DFT results

We ran LAK + Boltzmann transport with a constant mean free path on MnP-type RhAs (relaxed using the r2SCAN functional, b the shortest axis and c the longest) (remark: the same calculation in r2SCAN missed its lab check; the mean Hall coefficient's sign depends on the scattering that is assumed) and found that its ordinary Hall effect (OHE) coefficient in a weak a-axis magnetic field at 295 K (negative for electrons) is -0.607 ×10⁻¹⁰ m³/C, its ordinary Hall effect (OHE) coefficient in a weak b-axis magnetic field at 295 K (negative for electrons) is -2.23 ×10⁻¹⁰ m³/C, its ordinary part of the weak-field Hall coefficient at 295 K for H//c (RH < 0 if electron-like) is -1.68 ×10⁻¹⁰ m³/C and its low-field ordinary Hall constant at 295 K, averaged over field directions (positive if hole-like) is -1.50 ×10⁻¹⁰ m³/C.
We ran PBEsol + Boltzmann transport with a constant mean free path on Lu2Ni2Al [Immm, orthorhombic] (r2SCAN-optimized geometry with lattice parameters a < b < c) (remark: the same calculation in r2SCAN missed its lab check; so anisotropic that a polycrystal's value can lie far from the mean) and found that its ordinary Hall effect (OHE) coefficient in a weak a-axis magnetic field at 295 K (negative for electrons) is -2.25 ×10⁻¹⁰ m³/C, its ordinary Hall effect (OHE) coefficient in a weak b-axis magnetic field at 295 K (negative for electrons) is 2.87 ×10⁻¹⁰ m³/C, its ordinary part of the weak-field Hall coefficient at 295 K for H//c (RH < 0 if electron-like) is 1.90 ×10⁻¹⁰ m³/C and its low-field ordinary Hall constant at 295 K, averaged over field directions (positive if hole-like) is 0.841 ×10⁻¹⁰ m³/C.
We ran PBEsol + Boltzmann transport with a constant mean free path on Ba3Sn5 [Cmcm] (r2SCAN structure, axes b < a < c) (remark: the same calculation in r2SCAN missed its lab check) and found that its ordinary Hall effect (OHE) coefficient in a weak a-axis magnetic field at 295 K (negative for electrons) is 4.18 ×10⁻¹⁰ m³/C, its ordinary Hall effect (OHE) coefficient in a weak b-axis magnetic field at 295 K (negative for electrons) is 8.93 ×10⁻¹⁰ m³/C, its ordinary part of the weak-field Hall coefficient at 295 K for H//c (RH < 0 if electron-like) is -3.12 ×10⁻¹⁰ m³/C and its low-field ordinary Hall constant at 295 K, averaged over field directions (positive if hole-like) is 3.33 ×10⁻¹⁰ m³/C.
When Y2Zn17 [R-3m] (r2SCAN structure) is calculated with r2SCAN + Boltzmann transport with a constant relaxation time (remark: this method missed its lab check on Hall coefficients for a constant mean free path; the mean Hall coefficient's sign depends on the scattering that is assumed; may not be converged), the ordinary Hall effect (OHE) coefficient in a weak a-axis magnetic field at 295 K (negative for electrons) is -1.37 ×10⁻¹⁰ m³/C, the ordinary part of the weak-field Hall coefficient at 295 K for H//c (RH < 0 if electron-like) is 0.805 ×10⁻¹⁰ m³/C and the low-field ordinary Hall constant at 295 K, averaged over field directions (positive if hole-like) is -0.645 ×10⁻¹⁰ m³/C.
We ran r2SCAN + Boltzmann transport with a constant relaxation time on CsCl-type LaAg [Pm-3m, cubic] (geometry optimized at the r²SCAN level) (remark: this method missed its lab check on Hall coefficients for a constant mean free path; the lattice has imaginary phonons at 295 K in one or more functionals) and found that its ordinary Hall coefficient for ωcτ ≪ 1 at 295 K (RH < 0 for electrons) is 1.31 ×10⁻¹⁰ m³/C.
When CaIr2Ge2 [I4/mmm, tetragonal] (geometry optimized at the r²SCAN level) is calculated with HSE06 + Boltzmann transport with a constant mean free path (remark: the same calculation in r2SCAN missed its lab check), the ordinary Hall effect (OHE) coefficient in a weak a-axis magnetic field at 295 K (negative for electrons) is 2.34 ×10⁻¹⁰ m³/C, the ordinary part of the weak-field Hall coefficient at 295 K for H//c (RH < 0 if electron-like) is -3.27 ×10⁻¹⁰ m³/C and the low-field ordinary Hall constant at 295 K, averaged over field directions (positive if hole-like) is 0.470 ×10⁻¹⁰ m³/C.
We ran r2SCAN + Boltzmann transport with a constant relaxation time on Li2BaMg2Ge2 [R-3m, rhombohedral] (geometry optimized at the r²SCAN level) (remark: this method missed its lab check on Hall coefficients for a constant mean free path; its Fermi surface is small, so slight doping could change this greatly) and found that its ordinary Hall effect (OHE) coefficient in a weak a-axis magnetic field at 295 K (negative for electrons) is -131 ×10⁻¹⁰ m³/C, its ordinary part of the weak-field Hall coefficient at 295 K for H//c (RH < 0 if electron-like) is 202 ×10⁻¹⁰ m³/C and its low-field ordinary Hall constant at 295 K, averaged over field directions (positive if hole-like) is -20.3 ×10⁻¹⁰ m³/C.
When TlS [R-3m, rhombohedral] is calculated with r2SCAN + Boltzmann transport with electron-phonon scattering (remark: this method missed its lab check on Hall coefficients for a constant mean free path; without dispersion, so weakly bound layers or chains may lie too far apart; its Fermi surface is small, so slight doping could change this greatly; it has a gap, or nearly one, in some functional, so may be no metal; so anisotropic that a polycrystal's value can lie far from the mean), the ordinary Hall effect (OHE) coefficient in a weak a-axis magnetic field at 295 K (negative for electrons) is -544 ×10⁻¹⁰ m³/C, the ordinary part of the weak-field Hall coefficient at 295 K for H//c (RH < 0 if electron-like) is -698 ×10⁻¹⁰ m³/C, the low-field ordinary Hall constant at 295 K, averaged over field directions (positive if hole-like) is -595 ×10⁻¹⁰ m³/C and the phonon-limited Hall mobility at 295 K from direction-averaged transport coefficients is 200 cm²/(V s).
When BaAg2As2 [I4/mmm, tetragonal] (geometry optimized at the r²SCAN level) is calculated with r2SCAN + Boltzmann transport with a constant mean free path (remark: this method missed its lab check; the mean Hall coefficient's sign depends on the scattering that is assumed; the bands' parts of the mean Hall coefficient nearly cancel, so unequal scattering could change even its sign), the ordinary Hall effect (OHE) coefficient in a weak a-axis magnetic field at 295 K (negative for electrons) is -8.08 ×10⁻¹⁰ m³/C, the ordinary part of the weak-field Hall coefficient at 295 K for H//c (RH < 0 if electron-like) is -3.92 ×10⁻¹⁰ m³/C and the low-field ordinary Hall constant at 295 K, averaged over field directions (positive if hole-like) is -6.70 ×10⁻¹⁰ m³/C.
When B2 TiOs [Pm-3m, cubic] (geometry optimized at the r²SCAN level) is calculated with LAK + Boltzmann transport with a constant mean free path (remark: the same calculation in r2SCAN missed its lab check), the ordinary Hall coefficient for ωcτ ≪ 1 at 295 K (RH < 0 for electrons) is 4.70 ×10⁻¹⁰ m³/C.
When BaNi2P2 [I4/mmm, tetragonal] (geometry optimized at the r²SCAN level) is calculated with r2SCAN with spin–orbit coupling + Boltzmann transport with a constant mean free path (remark: the same calculation in r2SCAN missed its lab check; a component's sign depends on the scattering that is assumed; so anisotropic that a polycrystal's value can lie far from the mean), the ordinary Hall effect (OHE) coefficient in a weak a-axis magnetic field at 295 K (negative for electrons) is -1.18 ×10⁻¹⁰ m³/C, the ordinary part of the weak-field Hall coefficient at 295 K for H//c (RH < 0 if electron-like) is 0.403 ×10⁻¹⁰ m³/C and the low-field ordinary Hall constant at 295 K, averaged over field directions (positive if hole-like) is -0.650 ×10⁻¹⁰ m³/C.
We ran HSE06 + Boltzmann transport with a constant mean free path on AlB2-type LuB2 (geometry optimized at the r²SCAN level) (remark: the same calculation in r2SCAN missed its lab check) and found that its ordinary Hall effect (OHE) coefficient in a weak a-axis magnetic field at 295 K (negative for electrons) is 0.286 ×10⁻¹⁰ m³/C, its ordinary part of the weak-field Hall coefficient at 295 K for H//c (RH < 0 if electron-like) is -1.27 ×10⁻¹⁰ m³/C and its low-field ordinary Hall constant at 295 K, averaged over field directions (positive if hole-like) is -0.233 ×10⁻¹⁰ m³/C.
When padmaite (BiPdSe) (geometry optimized at the r²SCAN level) is calculated with r2SCAN + Boltzmann transport with a constant mean free path (remark: this method missed its lab check; the mean Hall coefficient's sign depends on the scattering that is assumed), the ordinary Hall coefficient for ωcτ ≪ 1 at 295 K (RH < 0 for electrons) is 8.00 ×10⁻¹⁰ m³/C.
When PtCu3 [Pm-3m] (r2SCAN structure) is calculated with PBEsol + Boltzmann transport with a constant relaxation time (remark: the same calculation in r2SCAN missed its lab check on Hall coefficients for a constant mean free path; the mean Hall coefficient's sign depends on the scattering that is assumed), the ordinary Hall coefficient for ωcτ ≪ 1 at 295 K (RH < 0 for electrons) is -0.473 ×10⁻¹⁰ m³/C.
We ran r2SCAN with spin–orbit coupling + Boltzmann transport with a constant mean free path on Lu3Pd4 [R-3] (r2SCAN structure) (remark: the same calculation in r2SCAN missed its lab check; the mean Hall coefficient's sign depends on the scattering that is assumed) and found that its ordinary Hall effect (OHE) coefficient in a weak a-axis magnetic field at 295 K (negative for electrons) is 2.40 ×10⁻¹⁰ m³/C, its ordinary part of the weak-field Hall coefficient at 295 K for H//c (RH < 0 if electron-like) is 0.630 ×10⁻¹⁰ m³/C and its low-field ordinary Hall constant at 295 K, averaged over field directions (positive if hole-like) is 1.81 ×10⁻¹⁰ m³/C.
When Y2AlGe3 [Pnma] (r2SCAN structure, axes b < a < c) is calculated with r2SCAN + Boltzmann transport with a constant relaxation time (remark: this method missed its lab check on Hall coefficients for a constant mean free path; a component's sign depends on the scattering that is assumed; so anisotropic that a polycrystal's value can lie far from the mean), the ordinary Hall effect (OHE) coefficient in a weak a-axis magnetic field at 295 K (negative for electrons) is -6.14 ×10⁻¹⁰ m³/C, the ordinary Hall effect (OHE) coefficient in a weak b-axis magnetic field at 295 K (negative for electrons) is 0.133 ×10⁻¹⁰ m³/C, the ordinary part of the weak-field Hall coefficient at 295 K for H//c (RH < 0 if electron-like) is 5.68 ×10⁻¹⁰ m³/C and the low-field ordinary Hall constant at 295 K, averaged over field directions (positive if hole-like) is -0.108 ×10⁻¹⁰ m³/C.
When AlB2 [P6/mmm, hexagonal] is calculated with PBEsol + Boltzmann transport with electron-phonon scattering (remark: the same calculation in r2SCAN missed its lab check on Hall coefficients for a constant mean free path), the ordinary Hall effect (OHE) coefficient in a weak a-axis magnetic field at 295 K (negative for electrons) is -1.68 ×10⁻¹⁰ m³/C, the ordinary part of the weak-field Hall coefficient at 295 K for H//c (RH < 0 if electron-like) is 0.058 ×10⁻¹⁰ m³/C, the low-field ordinary Hall constant at 295 K, averaged over field directions (positive if hole-like) is -1.10 ×10⁻¹⁰ m³/C and the phonon-limited Hall mobility at 295 K from direction-averaged transport coefficients is 31 cm²/(V s).
We ran r2SCAN with spin–orbit coupling + Boltzmann transport with a constant mean free path on Pd3S [Cmcm] (r2SCAN structure, axes b < c < a) (remark: the same calculation in r2SCAN missed its lab check; the mean Hall coefficient's sign depends on the scattering that is assumed; so anisotropic that a polycrystal's value can lie far from the mean) and found that its ordinary Hall effect (OHE) coefficient in a weak a-axis magnetic field at 295 K (negative for electrons) is -8.71 ×10⁻¹⁰ m³/C, its ordinary Hall effect (OHE) coefficient in a weak b-axis magnetic field at 295 K (negative for electrons) is 3.59 ×10⁻¹⁰ m³/C, its ordinary part of the weak-field Hall coefficient at 295 K for H//c (RH < 0 if electron-like) is 3.23 ×10⁻¹⁰ m³/C and its low-field ordinary Hall constant at 295 K, averaged over field directions (positive if hole-like) is -0.627 ×10⁻¹⁰ m³/C.
We ran PBEsol + Boltzmann transport with a constant relaxation time on YRh3Si2 [P6/mmm] (r2SCAN structure) (remark: the same calculation in r2SCAN missed its lab check on Hall coefficients for a constant mean free path; so anisotropic that a polycrystal's value can lie far from the mean) and found that its ordinary Hall effect (OHE) coefficient in a weak a-axis magnetic field at 295 K (negative for electrons) is 0.677 ×10⁻¹⁰ m³/C, its ordinary part of the weak-field Hall coefficient at 295 K for H//c (RH < 0 if electron-like) is -6.64 ×10⁻¹⁰ m³/C and its low-field ordinary Hall constant at 295 K, averaged over field directions (positive if hole-like) is -1.76 ×10⁻¹⁰ m³/C.
When Li2Ga [Cmcm] (r2SCAN structure, axes c < a < b) is calculated with r2SCAN + Boltzmann transport with a constant mean free path (remark: this method missed its lab check; a component's sign depends on the scattering that is assumed), the ordinary Hall effect (OHE) coefficient in a weak a-axis magnetic field at 295 K (negative for electrons) is 3.14 ×10⁻¹⁰ m³/C, the ordinary Hall effect (OHE) coefficient in a weak b-axis magnetic field at 295 K (negative for electrons) is 1.26 ×10⁻¹⁰ m³/C, the ordinary part of the weak-field Hall coefficient at 295 K for H//c (RH < 0 if electron-like) is -0.288 ×10⁻¹⁰ m³/C and the low-field ordinary Hall constant at 295 K, averaged over field directions (positive if hole-like) is 1.37 ×10⁻¹⁰ m³/C.
When Li2BaSi [Pmmn, orthorhombic] (geometry optimized at the r²SCAN level, axis convention a < c < b) is calculated with r2SCAN + Boltzmann transport with a constant mean free path (remark: this method missed its lab check; its Fermi surface is small, so slight doping could change this greatly; the mean Hall coefficient's sign depends on the scattering that is assumed; the bands' parts of the mean Hall coefficient nearly cancel, so unequal scattering could change even its sign; so anisotropic that a polycrystal's value can lie far from the mean), the ordinary Hall effect (OHE) coefficient in a weak a-axis magnetic field at 295 K (negative for electrons) is -114 ×10⁻¹⁰ m³/C, the ordinary Hall effect (OHE) coefficient in a weak b-axis magnetic field at 295 K (negative for electrons) is -131 ×10⁻¹⁰ m³/C, the ordinary part of the weak-field Hall coefficient at 295 K for H//c (RH < 0 if electron-like) is 276 ×10⁻¹⁰ m³/C and the low-field ordinary Hall constant at 295 K, averaged over field directions (positive if hole-like) is 10.5 ×10⁻¹⁰ m³/C.
We ran HSE06 + Boltzmann transport with a constant relaxation time on B2 IrGa (geometry optimized at the r²SCAN level) (remark: the same calculation in r2SCAN missed its lab check on Hall coefficients for a constant mean free path; the mean Hall coefficient's sign depends on the scattering that is assumed) and found that its ordinary Hall coefficient for ωcτ ≪ 1 at 295 K (RH < 0 for electrons) is 3.54 ×10⁻¹⁰ m³/C.
When hexagonal close-packed Sr (geometry optimized at the r²SCAN level) is calculated with r2SCAN + Boltzmann transport with a constant mean free path (remark: this method missed its lab check), the ordinary Hall effect (OHE) coefficient in a weak a-axis magnetic field at 295 K (negative for electrons) is 6.06 ×10⁻¹⁰ m³/C, the ordinary part of the weak-field Hall coefficient at 295 K for H//c (RH < 0 if electron-like) is 21.3 ×10⁻¹⁰ m³/C and the low-field ordinary Hall constant at 295 K, averaged over field directions (positive if hole-like) is 11.1 ×10⁻¹⁰ m³/C.
When LuRh2 Laves phase (geometry optimized at the r²SCAN level) is calculated with LAK + Boltzmann transport with a constant mean free path (remark: the same calculation in r2SCAN missed its lab check), the ordinary Hall coefficient for ωcτ ≪ 1 at 295 K (RH < 0 for electrons) is 1.56 ×10⁻¹⁰ m³/C.
When AgCd [Pm-3m, cubic] (geometry optimized at the r²SCAN level) is calculated with r2SCAN with spin–orbit coupling + Boltzmann transport with a constant relaxation time (remark: the same calculation in r2SCAN missed its lab check on Hall coefficients for a constant mean free path; the lattice has imaginary phonons at 295 K in one or more functionals; the mean Hall coefficient's sign depends on the scattering that is assumed), the ordinary Hall coefficient for ωcτ ≪ 1 at 295 K (RH < 0 for electrons) is -0.074 ×10⁻¹⁰ m³/C.
When TiCuGe [Pnma] (r2SCAN structure, axes b < a < c) is calculated with HSE06 + Boltzmann transport with a constant relaxation time (remark: the same calculation in r2SCAN missed its lab check on Hall coefficients for a constant mean free path), the ordinary Hall effect (OHE) coefficient in a weak a-axis magnetic field at 295 K (negative for electrons) is 0.086 ×10⁻¹⁰ m³/C, the ordinary Hall effect (OHE) coefficient in a weak b-axis magnetic field at 295 K (negative for electrons) is 5.54 ×10⁻¹⁰ m³/C, the ordinary part of the weak-field Hall coefficient at 295 K for H//c (RH < 0 if electron-like) is 4.97 ×10⁻¹⁰ m³/C and the low-field ordinary Hall constant at 295 K, averaged over field directions (positive if hole-like) is 3.53 ×10⁻¹⁰ m³/C.
When cubic Laves phase CaPt2 (geometry optimized at the r²SCAN level) is calculated with PBEsol + Boltzmann transport with a constant mean free path (remark: the same calculation in r2SCAN missed its lab check; the mean Hall coefficient's sign depends on the scattering that is assumed), the ordinary Hall coefficient for ωcτ ≪ 1 at 295 K (RH < 0 for electrons) is -0.566 ×10⁻¹⁰ m³/C.
When Ag3BO3 [R32, rhombohedral] (geometry optimized at the r²SCAN level) is calculated with PBEsol + Boltzmann transport with a constant mean free path (remark: the same calculation in r2SCAN missed its lab check; the lattice has imaginary phonons at 295 K in one or more functionals; a component's sign depends on the scattering that is assumed), the ordinary Hall effect (OHE) coefficient in a weak a-axis magnetic field at 295 K (negative for electrons) is 12.3 ×10⁻¹⁰ m³/C, the ordinary part of the weak-field Hall coefficient at 295 K for H//c (RH < 0 if electron-like) is -44.1 ×10⁻¹⁰ m³/C and the low-field ordinary Hall constant at 295 K, averaged over field directions (positive if hole-like) is -6.51 ×10⁻¹⁰ m³/C.
We ran r2SCAN + Boltzmann transport with a constant mean free path on epsilon-CoSi (geometry optimized at the r²SCAN level) (remark: this method missed its lab check; may not be converged; the bands' parts of the mean Hall coefficient nearly cancel, so unequal scattering could change even its sign) and found that its ordinary Hall coefficient for ωcτ ≪ 1 at 295 K (RH < 0 for electrons) is -17.3 ×10⁻¹⁰ m³/C.
We ran r2SCAN with spin–orbit coupling + Boltzmann transport with a constant relaxation time on Mg3Pt2Al [Fd-3m] (r2SCAN structure) (remark: the same calculation in r2SCAN missed its lab check on Hall coefficients for a constant mean free path) and found that its ordinary Hall coefficient for ωcτ ≪ 1 at 295 K (RH < 0 for electrons) is 1.03 ×10⁻¹⁰ m³/C.
When HfOsSi [Ima2] (r2SCAN structure, axes c < a < b) is calculated with PBEsol + Boltzmann transport with a constant mean free path (remark: the same calculation in r2SCAN missed its lab check; so anisotropic that a polycrystal's value can lie far from the mean), the ordinary Hall effect (OHE) coefficient in a weak a-axis magnetic field at 295 K (negative for electrons) is 13.4 ×10⁻¹⁰ m³/C, the ordinary Hall effect (OHE) coefficient in a weak b-axis magnetic field at 295 K (negative for electrons) is 5.71 ×10⁻¹⁰ m³/C, the ordinary part of the weak-field Hall coefficient at 295 K for H//c (RH < 0 if electron-like) is -1.80 ×10⁻¹⁰ m³/C and the low-field ordinary Hall constant at 295 K, averaged over field directions (positive if hole-like) is 5.76 ×10⁻¹⁰ m³/C.
When LiPtAl2 [Fm-3m] (r2SCAN structure) is calculated with r2SCAN with spin–orbit coupling + Boltzmann transport with a constant mean free path (remark: the same calculation in r2SCAN missed its lab check), the ordinary Hall coefficient for ωcτ ≪ 1 at 295 K (RH < 0 for electrons) is 2.52 ×10⁻¹⁰ m³/C.